DFT results

| crystal | symmetry | system | method | remark | result | measured |
|---|---|---|---|---|---|---|
| Pt$_{2}$NbSe$_{6}$ | C2/m | - | PBE+D3(BJ) | - | density of states within about 0.2 eV of the Fermi level 0.611 states/eV per atom | - |
| Ce2TeS | P4/mmm | +1% biaxial strain in the (100) plane | LAK | doubtful | density of states within about 0.2 eV of the Fermi level 0.819 states/eV per atom; spin polarisation near the Fermi level 40.65 % | - |
| NbRuBa$_{2}$O$_{6}$ | P4/mmm | - | LDA | - | density of states within about 0.2 eV of the Fermi level 0.413 states/eV per atom; spin polarisation near the Fermi level -2.22 %; largest spin moment on one atom 0.324 μB | - |
| LuYZrTa | Pmm2 | at 4 GPa | TPSS | - | density of states within about 0.2 eV of the Fermi level 0.965 states/eV per atom; mean Fermi velocity 2.551 10⁵ m/s | - |
| Ni4N | P-43m | +1% biaxial strain in the (001) plane | PBE | - | density of states within about 0.2 eV of the Fermi level 0.928 states/eV per atom; energy relative to the unstrained cell 0.104 meV/atom; mean in-plane stress, positive in tension 0.148 GPa | - |
| Ru2Si | P63/mmc | - | AM05 | - | density of states within about 0.2 eV of the Fermi level 1.412 states/eV per atom; largest spin moment on one atom 0.000 μB | - |
| ordered Hf$_{0.75}$Ti$_{0.25}$N | Cmmm | - | PW91 | - | density of states within about 0.2 eV of the Fermi level 0.377 states/eV per atom | - |
| MgCoSn2H6 | Amm2 | - | PBE | - | density of states within about 0.2 eV of the Fermi level 0.226 states/eV per atom | - |
| Mn | Im-3m | - | PBEsol | - | density of states within about 0.2 eV of the Fermi level 1.978 states/eV per atom; mean Fermi velocity 2.849 10⁵ m/s; spin polarisation near the Fermi level 40.38 %; elastic constant C11 254.2 GPa; elastic constant C12 237.0 GPa; elastic constant C44 147.2 GPa | - |
| CdSi$_{2}$ | R$\bar{3}$m | - | LDA | - | density of states within about 0.2 eV of the Fermi level 0.297 states/eV per atom | - |
| L12 FeNi$_{3}$ | Pm$\bar{3}$m | - | WC | - | density of states within about 0.2 eV of the Fermi level 0.742 states/eV per atom; mean Fermi velocity 3.244 10⁵ m/s; spin polarisation near the Fermi level -59.21 %; largest spin moment on one atom 2.845 μB | ordered moment = 2.97 μB (Cu3Au type, for Fe, ordered, neutron diffraction) |
| B2 GaCo | - | - | PBE | - | density of states within about 0.2 eV of the Fermi level 0.630 states/eV per atom; mean Fermi velocity 2.655 10⁵ m/s | - |
| SnLiMg | F$\bar{4}$3m | +3% axial strain along [111] at fixed cross-section | LDA | - | density of states within about 0.2 eV of the Fermi level 0.437 states/eV per atom; mean Fermi velocity 8.309 10⁵ m/s; energy relative to the unstrained cell 3.545 meV/atom; uniaxial stress, positive in tension 1.706 GPa | - |
| Al$_{3}$AgCo$_{2}$ | Cm | at 1.5 gigapascals | PBE | - | density of states within about 0.2 eV of the Fermi level 0.539 states/eV per atom | - |
| TaTi2VSi4 | Pmm2 | at 16 GPa | LDA | - | density of states within about 0.2 eV of the Fermi level 0.563 states/eV per atom | - |
| CrAlC | R-3m | - | PBE | - | density of states within about 0.2 eV of the Fermi level 0.796 states/eV per atom | - |
| HfZrTi2Si4 | Pmm2 | - | PBE | - | density of states within about 0.2 eV of the Fermi level 0.450 states/eV per atom | - |
| CuW | P4/nmm | - | SCAN | - | density of states within about 0.2 eV of the Fermi level 0.455 states/eV per atom; mean Fermi velocity 4.400 10⁵ m/s | - |
| Cd$_{3}$SeTe$_{2}$ | P$\bar{3}$m1 | - | PBE+SOC | - | density of states within about 0.2 eV of the Fermi level 0.336 states/eV per atom | - |
| ReCr$_{3}$ | P4/mmm | - | LDA | - | density of states within about 0.2 eV of the Fermi level 1.074 states/eV per atom; mean Fermi velocity 3.470 10⁵ m/s | - |
| CrMo$_{2}$WN$_{4}$ | P3m1 | (0001) biaxial strain, ε = -1.5% | LDA (VWN) | doubtful | density of states within about 0.2 eV of the Fermi level 0.481 states/eV per atom | - |
| SnMn$_{3}$ | P6$_{3}$/mmc | (0001) biaxial strain, ε = -0.5% | PBEsol | doubtful | density of states within about 0.2 eV of the Fermi level 0.954 states/eV per atom; spin polarisation near the Fermi level 19.87 % | - |
| TiTaS$_{3}$Te | P3m1 | at 0.5 gigapascals | PBE+D3(BJ) | - | density of states within about 0.2 eV of the Fermi level 0.525 states/eV per atom | - |
| IrMo | P$\bar{3}$m1 | lattice fixed to that of RuIr | PBEsol | - | density of states within about 0.2 eV of the Fermi level 0.815 states/eV per atom; mean Fermi velocity 4.814 10⁵ m/s; Drude plasma energy (mean over directions) 6.834 eV; Drude plasma energy (in the basal plane) 7.414 eV; Drude plasma energy (along c) 5.493 eV; resistivity times mean free path, ρλ (mean over directions) 6.268 10⁻¹⁶ Ω m² | - |
| MoZrN$_{2}$ | P6$_{3}$/mmc | at 4 gigapascals | revPBE+SOC | - | density of states within about 0.2 eV of the Fermi level 0.620 states/eV per atom | - |
| Sn$_{2}$WFe | P2$_{1}$ | - | PBE | - | density of states within about 0.2 eV of the Fermi level 0.760 states/eV per atom; spin polarisation near the Fermi level -47.87 %; largest spin moment on one atom 2.164 μB | - |
| ordered Sn$_{0.5}$Ge$_{0.5}$ | R3m | - | PBEsol | - | density of states within about 0.2 eV of the Fermi level 0.118 states/eV per atom | - |
| NiPtGeSi | Pmc2$_{1}$ | applied [001]–[100] shear of +0.75% | PBEsol | - | density of states within about 0.2 eV of the Fermi level 0.255 states/eV per atom; energy relative to the unstrained cell 0.225 meV/atom; shear stress 0.704 GPa | - |
| PtNbSi$_{2}$ | Pmmm | - | PBEsol | - | density of states within about 0.2 eV of the Fermi level 0.568 states/eV per atom; mean Fermi velocity 4.962 10⁵ m/s | - |
| PtTe | R$\bar{3}$m | (10$\bar{1}$0) biaxial strain, ε = -1.2% | r²SCAN+D3(BJ) | - | density of states within about 0.2 eV of the Fermi level 0.441 states/eV per atom; mean Fermi velocity 8.517 10⁵ m/s; energy relative to the unstrained cell 2.101 meV/atom; mean in-plane stress, positive in tension -1.205 GPa | - |
| NbN | Fm-3m | on the lattice of ZrN | r²SCAN | - | density of states within about 0.2 eV of the Fermi level 0.569 states/eV per atom | - |
| ordered IrPtGe$_{0.5}$Si$_{1.5}$ | Pm | +3% axial strain along [100] at fixed cross-section | PBEsol | - | density of states within about 0.2 eV of the Fermi level 0.180 states/eV per atom; energy relative to the unstrained cell 15.00 meV/atom; uniaxial stress, positive in tension 10.64 GPa | - |